{"compound": "GaInSb2", "space_group": "#122", "method": "DFT (PBEsol)", "elastic stiffness coefficient c44 [GPa]": 32.26, "Poisson's ratio (Hill)": 0.273, "Vickers hardness HV from an empirical formula [GPa]": 3.788, "polycrystalline longitudinal sound velocity [km s⁻¹]": 3.769, "transverse acoustic velocity vT in polycrystalline form [km s⁻¹]": 2.106, "Debye temperature ΘD from the average sound velocity [K]": 221.2}